α-SnO [P4/nmm, No. 129], Y substituting for Sn paired with K substituting for Sn, charge 0, atom: Y with 4 O at 2.15 to 2.25 Å, part of the defect by r2SCAN ΔSCF (remark: such values missed their lab check, which had only other elements) => initial-state part of the Y 3d shift (relative to Y on Sn's site at charge +1) -0.49 eV